{"compound": "tetragonal SnSe2 (tin diselenide)", "space_group": "I-42d", "method": "SevenNet-l3i5 (machine-learned potential)", "ΔH_f [eV per atom]": -0.3, "measured": "SnSe2 (P-3m1): formation enthalpy -121.34 kJ/mol"}
{"compound": "C15 MgZn2", "method": "GGA-PBEsol", "remark": "doubtful: it includes the strain energy of another functional's geometry", "ΔH_f [eV per atom]": -0.1, "measured": "MgZn2 (MgZn2 type (C14), P63/mmc): formation enthalpy -0.113 eV/atom (298 K)"}